Simulation summary

optB88-vdW//rev-vdW-DF2 predicts that Al(CH₃)₃ adsorbed on an Al/Ni-terminated NiAl(110) slab already carrying 2.4 dmap per nm² (1.64 nm² cell, dmap: 1-dimethylamino-2-propoxide) (remark: the same calculation in rev-vdW-DF2 missed its lab check on clean surfaces; the layer has a lower arrangement that the search missed; the clean surface's cell may differ in width; it binds differently on the clean surface) has a change in adsorption energy from the clean surface (positive if weaker) of 0.38 eV.

PBE0-D3(BJ)/SMD//B3LYP-D4 with no outer waters predicts that the aqueous conversion of [Fe(C3H2O4)(OH)(H2O)2]⁻ (trigonal bipyramidal, quintet, ligand bound by 2 carboxyl O) to [Fe(C3H2O4)(OH)(H2O)]⁻ (tetrahedral, quintet, ligand bound by 2 carboxyl O) (balanced by liquid water; ligand, in any protonation state: malonate) (remark: not checked against measurements) has a standard Gibbs energy change at 25 °C of 4.1 kJ/mol.